When tetragonal LuCoPO (P4/nmm) (+1.5% biaxial strain in the (001) plane) is calculated with r²SCAN, the volume is 14 Å3/atom.
When monoclinic Cs2AgAuCd2Se4 (C2/m) is calculated with r²SCAN, the volume is 31 Å3/atom.